Within r2SCAN+rVV10, cubic sodium silver zirconium telluride (NaAg3ZrTe4) [P-43m, #215] is found to have a hole conductivity effective mass (directional harmonic mean) of 0.490 m₀.
rhombohedral barium palladium selenide (Ba2PdSe) [R-3m, #166] was studied in LDA+SOC, where its hole conductivity effective mass (directional harmonic mean) equals 0.337 m₀.
monoclinic silver magnesium indium sulfide (AgMgInS3) [Cm, #8] was studied in optB88-vdW+U (remark: doubtful), where its hole conductivity effective mass (directional harmonic mean) equals 1.124 m₀.
monoclinic ZnCdAl2As2O2 [P2_1, #4] was studied in BLYP, where its hole conductivity effective mass (directional harmonic mean) equals 0.626 m₀.
triclinic Pb3Sn3Se2S4 [P1, #1] was studied in revTPSS, where its hole conductivity effective mass (directional harmonic mean) equals 0.374 m₀.
Within r²SCAN, rhombohedral BeCd3S2Se2 [R3m, #160] is found to have a hole conductivity effective mass (directional harmonic mean) of 0.407 m₀.
BaPtTeO6 [P312] was studied in AM05 (remark: doubtful), where its hole conductivity effective mass (directional harmonic mean) equals 3.833 m₀.
GaAl3As3Sb [Amm2] was studied in r²SCAN, where its hole conductivity effective mass (directional harmonic mean) equals 0.222 m₀.
triclinic Cs2KRbAgAuP2 [P1, #1] was studied in r²SCAN, where its hole conductivity effective mass (directional harmonic mean) equals 1.729 m₀, its maximum zone-centre phonon frequency ω_max of the modelled cell equals 296.1 cm-1 and its ΔE_mix vs. Pm Cs2KRbAu2P2 and Pm Cs2KRbAg2P2 equals -1.599 meV per atom.
rhombohedral BeZn4S3Se2 [R3m, #160] was studied in r2SCAN+D3(BJ)-ATM, where its hole conductivity effective mass (directional harmonic mean) equals 0.431 m₀.
cubic Ti-Os-Al compound TiOsAl2 [F-43m, #216] was studied in BEEF-vdW, where its hole conductivity effective mass (directional harmonic mean) equals 0.550 m₀.
Ag3InGa2O6 [C2/m] was studied in r2SCAN+D4 (remark: doubtful), where its hole conductivity effective mass (directional harmonic mean) equals 0.728 m₀.